DFT results

When ordered Hf₀.₅Ti₀.₅O₂ (I-4m2, No. 119) is calculated with DFT-PBEsol (remark: without LO-TO splitting), the highest zone-center phonon is 684 cm-1.
We ran PW91 on CdCu₃O₄ (P3m1, No. 156) (remark: doubtful) and found that its formation energy is -0.6 eV/atom.
We ran DFT-PBE on PdAu₃Sn₂ (C2/m, No. 12) and found that its lattice constant a is 14.32 Å, its lattice constant b is 3.469 Å, its lattice constant c is 10.29 Å, its density is 12.32 g/cm³, its mean distance to the nearest neighbour is 2.773 Å and its β of the conventional cell is 99.91 °.
We ran DFT-PBEsol on ordered In₀.₅Al₀.₅GaS₃ (Cm, No. 8) (ε_[010] = -1.5%, uniaxial) (remark: doubtful) and found that its electron effective mass is 0.18 m_e.
When MoSiC₂ (P3m1, No. 156) is calculated with DFT-r2SCAN, the volume is 12 Å³/atom.
When cubic tantalum carbide is calculated with MS2 (remark: without LO-TO splitting), the highest zone-center phonon is 559 cm-1.
When Pb2ZrTiO6 (I4/m) is calculated with DFT-r2SCAN, the formation energy is -2.7 eV/atom.
When ordered Hf₀.₅Ti₀.₅Ge (Pmma, No. 51) (+3.6% biaxial strain in (001), no Poisson relaxation) is calculated with DFT-PBEsol, the density of states within about 0.2 eV of the Fermi level is 0.533 states/eV per atom and the mean in-plane stress, positive in tension is 10.29 GPa.